Simulation summary

monoclinic HfO2 (space group P21/c), barium atom occupying a hafnium lattice site adjacent to a tantalum atom occupying a hafnium lattice site by HSE06 (remark: the host may rearrange around Ba_Hf–Ta_Hf(+1)) → metastable transition level above valence band (+1/0) 1.44 eV, metastable transition level below conduction band (+1/0) 4.24 eV
monoclinic ZrO2 (space group P21/c), Nb on Zr's site next to interstitial O by HSE06 (remark: Nb_Zr–O_i(+1) is lower with its parts further apart) → metastable transition level above valence band (+1/0) 2.47 eV, metastable transition level below conduction band (+1/0) 2.74 eV